First-principles data

With r2SCAN on r2SCAN+rVV10 geometries, we obtain for a C atom (in C2H5Cl3Mo; bonded to 2 H, C and Mo) of the adsorbed product of the step O-MoCl4* + BEt3 → O-MoEtCl3* + BEt2Cl (earlier: MoCl5 binds at O-H and loses Cl as HCl) on α-cristobalite SiO2(101) with 4.9 single silanols per nm² (coverage 0.61 per nm²) (remark: the product may have lower forms) a Bader charge of C (ground state) of -0.23 e, a Bader charge of C (with the core hole, counting its charge) of -1.14 e and an adsorbate's gain of Bader electrons with the core hole (which overstates the charge transfer) of 0.18.